Relaxed structures from a DFT study of W at the coincidence interface of Cu(111) with Ta-terminated WC-type TaN(0001)

They can include metastable forms and reference structures, such as a clean host or a free molecule. Learned potentials proposed many of the starting structures, and made any amorphous part.

A slab (Cu83N27Ta36W), relaxed in r2SCAN with the first 30 atoms held:
147
Lattice="7.5849 4.3791 0 -7.5849 4.3791 0 0 0 36.35" pbc="T T F"
N 2.486 1.462 13.709
N -0.051 2.927 13.709
N 5.006 2.927 13.709
N -2.579 4.377 13.709
N 2.478 4.377 13.709
N 7.534 4.377 13.709
N -0.042 5.842 13.709
N 5.014 5.842 13.709
N 2.478 7.306 13.709
Ta -0.865 1.463 15.178
Ta -3.431 2.9 15.178
Ta 1.625 2.899 15.178
Ta -5.961 4.404 15.178
Ta -0.904 4.404 15.178
Ta 4.153 4.404 15.178
Ta -3.393 5.842 15.178
Ta 1.663 5.842 15.178
Ta -0.903 7.279 15.178
Cu -1.906 1.466 17.493
Cu 0.795 1.462 17.453
Cu -5.442 3.501 17.493
Cu -0.385 3.501 17.493
Cu 4.671 3.501 17.493
Cu -2.908 3.8 17.493
Cu 2.148 3.8 17.493
Cu -4.435 5.845 17.493
Cu -1.733 5.841 17.453
Cu 0.622 5.845 17.493
Cu 3.323 5.841 17.453
Cu -0.38 8.179 17.493
Ta -0.89 1.462 6.5
Ta -3.419 2.922 6.5
Ta 1.638 2.922 6.5
Ta -5.947 4.382 6.5
Ta -0.89 4.382 6.5
Ta 4.166 4.382 6.5
Ta -3.419 5.841 6.5
Ta 1.638 5.841 6.5
Ta -0.89 7.301 6.5
N 2.481 1.462 7.971
N -0.048 2.922 7.971
N 5.009 2.922 7.971
N -2.576 4.382 7.971
N 2.481 4.382 7.971
N 7.537 4.382 7.971
N -0.048 5.842 7.971
N 5.009 5.841 7.971
N 2.481 7.301 7.971
Ta -0.89 1.462 9.386
Ta -3.419 2.922 9.386
Ta 1.638 2.922 9.386
Ta -5.947 4.382 9.386
Ta -0.89 4.382 9.386
Ta 4.166 4.382 9.386
Ta -3.419 5.841 9.386
Ta 1.638 5.841 9.386
Ta -0.89 7.301 9.386
N 2.481 1.462 10.837
N -0.048 2.922 10.837
N 5.009 2.922 10.837
N -2.576 4.382 10.837
N 2.481 4.381 10.837
N 7.537 4.382 10.837
N -0.047 5.841 10.837
N 5.009 5.841 10.837
N 2.481 7.301 10.837
Ta -0.891 1.462 12.284
Ta -3.418 2.922 12.284
Ta 1.638 2.922 12.284
Ta -5.947 4.381 12.284
Ta -0.89 4.381 12.284
Ta 4.166 4.381 12.284
Ta -3.419 5.841 12.284
Ta 1.638 5.841 12.284
Ta -0.89 7.301 12.284
Cu -0.484 0.77 19.572
Cu -4.222 2.917 19.573
Cu -1.733 2.921 19.566
Cu 0.836 2.917 19.569
Cu 3.322 2.923 19.561
Cu -5.55 5.081 19.57
Cu -3.01 5.15 19.573
Cu -0.493 5.08 19.571
Cu 2.045 5.148 19.569
Cu 4.563 5.08 19.57
Cu -1.693 7.294 19.573
Cu 0.797 7.302 19.566
Cu -2.991 2.185 21.639
Cu -0.461 2.202 21.637
Cu 2.066 2.187 21.637
Cu -6.795 4.381 21.639
Cu -4.261 4.383 21.634
Cu -1.739 4.381 21.639
Cu 0.796 4.383 21.633
Cu 3.317 4.381 21.637
Cu 5.852 4.384 21.634
Cu -2.996 6.581 21.636
Cu -0.463 6.565 21.638
Cu 2.064 6.575 21.636
Cu -1.719 1.468 23.699
Cu 0.802 1.46 23.702
Cu -5.521 3.646 23.7
Cu -2.995 3.653 23.704
Cu -0.467 3.659 23.703
Cu 2.062 3.653 23.694
Cu 4.594 3.658 23.704
Cu -4.258 5.839 23.702
Cu -1.737 5.848 23.697
Cu 0.797 5.843 23.702
Cu 3.331 5.843 23.702
Cu -0.466 8.032 23.704
Cu 0.797 2.923 25.749
Cu -0.457 0.737 25.777
Cu -4.253 2.918 25.777
Cu -1.723 2.929 25.776
Cu 3.333 2.922 25.75
Cu -5.519 5.097 25.763
Cu -2.996 5.115 25.777
Cu -0.478 5.124 25.762
Cu 2.066 5.119 25.75
Cu 4.608 5.123 25.761
Cu -1.732 7.31 25.777
Cu 0.799 7.299 25.776
Cu -2.978 2.199 27.843
Cu -0.452 2.201 27.845
Cu 2.066 2.18 27.794
Cu -6.779 4.373 27.843
Cu -4.256 4.374 27.841
Cu -1.734 4.393 27.843
Cu 0.789 4.393 27.793
Cu 3.345 4.394 27.794
Cu 5.868 4.394 27.842
Cu -2.999 6.58 27.844
Cu -0.472 6.578 27.843
Cu 2.067 6.564 27.844
W 2.067 3.654 29.839
Cu 0.796 1.442 29.925
Cu -1.721 1.467 29.905
Cu -5.518 3.65 29.903
Cu -2.989 3.654 29.895
Cu -0.485 3.66 29.924
Cu 4.62 3.66 29.923
Cu -4.246 5.82 29.923
Cu -1.729 5.846 29.905
Cu 0.786 5.862 29.923
Cu 3.348 5.862 29.925
Cu -0.462 8.034 29.895

A slab (Cu84N27Ta36W), relaxed in r2SCAN with the first 30 atoms held:
148
Lattice="7.5849 4.3791 0 -7.5849 4.3791 0 0 0 36.35" pbc="T T F"
N 2.486 1.462 13.709
N -0.051 2.927 13.709
N 5.006 2.927 13.709
N -2.579 4.377 13.709
N 2.478 4.377 13.709
N 7.534 4.377 13.709
N -0.042 5.842 13.709
N 5.014 5.842 13.709
N 2.478 7.306 13.709
Ta -0.865 1.463 15.178
Ta -3.431 2.9 15.178
Ta 1.625 2.899 15.178
Ta -5.961 4.404 15.178
Ta -0.904 4.404 15.178
Ta 4.153 4.404 15.178
Ta -3.393 5.842 15.178
Ta 1.663 5.842 15.178
Ta -0.903 7.279 15.178
Cu -1.906 1.466 17.493
Cu 0.795 1.462 17.453
Cu -5.442 3.501 17.493
Cu -0.385 3.501 17.493
Cu 4.671 3.501 17.493
Cu -2.908 3.8 17.493
Cu 2.148 3.8 17.493
Cu -4.435 5.845 17.493
Cu -1.733 5.841 17.453
Cu 0.622 5.845 17.493
Cu 3.323 5.841 17.453
Cu -0.38 8.179 17.493
W 0.795 1.463 4.599
Ta -0.923 1.462 6.506
Ta -3.421 2.918 6.506
Ta 1.654 2.951 6.506
Ta -5.931 4.354 6.506
Ta -0.903 4.403 6.468
Ta 4.163 4.386 6.506
Ta -3.395 5.842 6.468
Ta 1.643 5.842 6.506
Ta -0.903 7.28 6.468
N 2.482 1.463 7.954
N -0.049 2.923 7.954
N 5.009 2.922 7.96
N -2.576 4.382 7.96
N 2.5 4.416 7.998
N 7.536 4.381 7.954
N -0.049 5.842 7.96
N 4.969 5.842 7.998
N 2.5 7.268 7.997
Ta -0.893 1.462 9.387
Ta -3.418 2.924 9.393
Ta 1.639 2.924 9.387
Ta -5.946 4.379 9.387
Ta -0.889 4.38 9.38
Ta 4.167 4.38 9.394
Ta -3.421 5.841 9.38
Ta 1.635 5.841 9.394
Ta -0.889 7.303 9.38
N 2.481 1.462 10.834
N -0.048 2.923 10.834
N 5.01 2.919 10.838
N -2.574 4.385 10.838
N 2.48 4.382 10.84
N 7.537 4.381 10.834
N -0.051 5.841 10.838
N 5.009 5.841 10.84
N 2.481 7.301 10.84
Ta -0.891 1.462 12.283
Ta -3.418 2.923 12.286
Ta 1.638 2.922 12.283
Ta -5.947 4.381 12.283
Ta -0.89 4.382 12.282
Ta 4.167 4.381 12.286
Ta -3.419 5.841 12.282
Ta 1.637 5.841 12.286
Ta -0.891 7.301 12.282
Cu -0.484 0.77 19.571
Cu -4.222 2.915 19.571
Cu -1.733 2.922 19.564
Cu 0.835 2.915 19.571
Cu 3.323 2.922 19.564
Cu -5.55 5.08 19.571
Cu -3.012 5.149 19.571
Cu -0.494 5.08 19.571
Cu 2.045 5.149 19.571
Cu 4.563 5.08 19.571
Cu -1.694 7.295 19.571
Cu 0.795 7.301 19.564
Cu -2.994 2.185 21.637
Cu -0.467 2.198 21.637
Cu 2.063 2.185 21.637
Cu -6.8 4.379 21.638
Cu -4.263 4.382 21.633
Cu -1.743 4.379 21.638
Cu 0.793 4.382 21.633
Cu 3.313 4.379 21.638
Cu 5.85 4.382 21.633
Cu -2.995 6.577 21.637
Cu -0.466 6.564 21.637
Cu 2.061 6.577 21.637
Cu -1.734 1.46 23.701
Cu 0.793 1.461 23.7
Cu -3.001 3.65 23.702
Cu 2.056 3.65 23.702
Cu -5.528 3.652 23.702
Cu -0.471 3.652 23.702
Cu 4.585 3.652 23.702
Cu -4.262 5.839 23.701
Cu -1.735 5.84 23.7
Cu 0.795 5.839 23.701
Cu 3.321 5.84 23.7
Cu -0.472 8.029 23.702
Cu -0.47 0.731 25.766
Cu -4.263 2.921 25.767
Cu -1.734 2.921 25.766
Cu 0.794 2.921 25.767
Cu 3.322 2.921 25.766
Cu -5.527 5.111 25.767
Cu -2.998 5.111 25.766
Cu -0.47 5.111 25.767
Cu 2.058 5.111 25.766
Cu 4.586 5.111 25.767
Cu -1.735 7.3 25.767
Cu 0.794 7.3 25.766
Cu -2.996 2.193 27.826
Cu -0.467 2.192 27.826
Cu 2.061 2.193 27.826
Cu -6.788 4.382 27.826
Cu -4.26 4.383 27.825
Cu -1.732 4.382 27.826
Cu 0.797 4.383 27.825
Cu 3.325 4.382 27.826
Cu 5.853 4.383 27.825
Cu -2.995 6.572 27.826
Cu -0.468 6.572 27.826
Cu 2.061 6.572 27.826
Cu -1.733 1.462 29.867
Cu 0.796 1.462 29.868
Cu -5.525 3.652 29.867
Cu -2.997 3.652 29.867
Cu -0.468 3.652 29.867
Cu 2.059 3.652 29.867
Cu 4.588 3.652 29.867
Cu -4.261 5.841 29.867
Cu -1.732 5.841 29.868
Cu 0.796 5.841 29.867
Cu 3.324 5.841 29.868
Cu -0.469 8.031 29.867

A slab (Cu84N27Ta36W, net moment 1 μB), relaxed in r2SCAN with the first 30 atoms held:
148
Lattice="7.5849 4.3791 0 -7.5849 4.3791 0 0 0 36.35" pbc="T T F"
N 2.486 1.462 13.709
N -0.051 2.927 13.709
N 5.006 2.927 13.709
N -2.579 4.377 13.709
N 2.478 4.377 13.709
N 7.534 4.377 13.709
N -0.042 5.842 13.709
N 5.014 5.842 13.709
N 2.478 7.306 13.709
Ta -0.865 1.463 15.178
Ta -3.431 2.9 15.178
Ta 1.625 2.899 15.178
Ta -5.961 4.404 15.178
Ta -0.904 4.404 15.178
Ta 4.153 4.404 15.178
Ta -3.393 5.842 15.178
Ta 1.663 5.842 15.178
Ta -0.903 7.279 15.178
Cu -1.906 1.466 17.493
Cu 0.795 1.462 17.453
Cu -5.442 3.501 17.493
Cu -0.385 3.501 17.493
Cu 4.671 3.501 17.493
Cu -2.908 3.8 17.493
Cu 2.148 3.8 17.493
Cu -4.435 5.845 17.493
Cu -1.733 5.841 17.453
Cu 0.622 5.845 17.493
Cu 3.323 5.841 17.453
Cu -0.38 8.179 17.493
W 2.478 1.463 4.564
Ta -0.885 1.463 6.488
Ta -3.421 2.926 6.488
Ta 1.636 2.926 6.492
Ta -5.949 4.378 6.492
Ta -0.896 4.371 6.489
Ta 4.164 4.378 6.488
Ta -3.415 5.842 6.491
Ta 1.65 5.841 6.489
Ta -0.896 7.312 6.49
N 5.009 5.842 7.941
N 2.48 1.463 7.975
N -0.076 2.914 7.979
N 5.016 2.951 7.979
N -2.569 4.353 7.979
N 2.501 4.403 7.979
N 7.508 4.39 7.979
N -0.048 5.842 7.961
N 2.501 7.281 7.979
Ta -0.893 1.462 9.384
Ta -3.418 2.92 9.384
Ta 1.638 2.923 9.388
Ta -5.947 4.381 9.388
Ta -0.891 4.38 9.386
Ta 4.167 4.384 9.384
Ta -3.418 5.841 9.388
Ta 1.639 5.841 9.386
Ta -0.891 7.303 9.386
N 2.481 1.462 10.837
N -0.048 2.922 10.84
N 5.009 2.922 10.84
N -2.576 4.381 10.84
N 2.481 4.382 10.84
N 7.537 4.382 10.84
N -0.047 5.842 10.841
N 5.009 5.841 10.838
N 2.481 7.301 10.84
Ta -0.891 1.462 12.283
Ta -3.418 2.922 12.283
Ta 1.638 2.922 12.282
Ta -5.947 4.381 12.282
Ta -0.89 4.381 12.283
Ta 4.166 4.381 12.283
Ta -3.419 5.841 12.282
Ta 1.637 5.841 12.283
Ta -0.89 7.301 12.283
Cu -0.481 0.771 19.571
Cu -4.219 2.917 19.571
Cu -1.731 2.924 19.564
Cu 0.837 2.917 19.571
Cu 3.326 2.924 19.564
Cu -5.548 5.082 19.572
Cu -0.491 5.082 19.572
Cu 4.565 5.082 19.572
Cu -3.009 5.151 19.571
Cu 2.047 5.151 19.571
Cu -1.691 7.297 19.571
Cu 0.797 7.303 19.564
Cu -2.99 2.188 21.637
Cu -0.463 2.201 21.637
Cu 2.067 2.188 21.637
Cu -6.796 4.382 21.638
Cu -4.259 4.384 21.633
Cu -1.739 4.382 21.638
Cu 0.797 4.384 21.633
Cu 3.318 4.382 21.638
Cu 5.854 4.384 21.633
Cu -2.991 6.58 21.637
Cu -0.462 6.567 21.637
Cu 2.066 6.58 21.637
Cu -1.728 1.464 23.701
Cu 0.799 1.464 23.7
Cu -5.522 3.656 23.703
Cu -2.995 3.653 23.702
Cu -0.466 3.656 23.703
Cu 2.061 3.653 23.702
Cu 4.591 3.656 23.702
Cu -4.256 5.843 23.701
Cu -1.73 5.844 23.7
Cu 0.8 5.843 23.701
Cu 3.327 5.844 23.7
Cu -0.467 8.033 23.702
Cu -0.463 0.736 25.767
Cu -4.256 2.926 25.767
Cu -1.728 2.925 25.766
Cu 0.8 2.926 25.767
Cu 3.329 2.925 25.766
Cu -5.52 5.115 25.767
Cu -2.992 5.115 25.767
Cu -0.464 5.115 25.767
Cu 2.065 5.115 25.767
Cu 4.593 5.115 25.767
Cu -1.728 7.305 25.767
Cu 0.801 7.304 25.766
Cu -2.988 2.198 27.826
Cu -0.46 2.198 27.826
Cu 2.068 2.198 27.826
Cu -6.781 4.387 27.826
Cu -4.253 4.388 27.826
Cu -1.724 4.387 27.826
Cu 0.804 4.388 27.826
Cu 3.333 4.387 27.826
Cu 5.861 4.388 27.825
Cu -2.988 6.577 27.826
Cu -0.46 6.577 27.826
Cu 2.069 6.577 27.826
Cu -1.725 1.468 29.867
Cu 0.804 1.467 29.868
Cu -5.517 3.657 29.867
Cu -2.989 3.657 29.867
Cu -0.46 3.657 29.867
Cu 2.067 3.657 29.867
Cu 4.596 3.657 29.867
Cu -4.253 5.847 29.867
Cu -1.725 5.846 29.868
Cu 0.804 5.847 29.867
Cu 3.332 5.846 29.868
Cu -0.461 8.036 29.867
